Simulation summary

DFT (PBEsol) predicts that SrZn<sub>2</sub>InGa (space group I4mm) has a ρ(300 K) of 17.6 uOhm cm. DFT (PBEsol) gives ordered Hf<sub>0.5</sub>Zr<sub>0.5</sub>Mo (space group Fm-3m) (remark: doubtful) a ρ(300 K) of 31.6 uOhm cm. DFT (PBEsol) gives ZnAu (space group R-3m) (m/n superlattice, m = 4, n = 4) a ρ(300 K) of 7.9 uOhm cm. In the lab, ZnAu (Pm-3m) shows a resistivity of 7.9 μΩ cm (298 K). DFT (PBEsol) predicts that Sc<sub>2</sub>O (space group I4<sub>1</sub>/amd) has a ρ(300 K) of 54.9 uOhm cm.